formula & symmetry & functional & nearest neighbours (Rh–Zn) [Å] & nearest neighbours (Ti–Cu) [Å] & nearest neighbours (Ti–Rh) [Å] \\
\hline
TiRhCuZn & I4̄m2 & DFT (r2SCAN) & 2.65 & 2.65 & 2.65 \\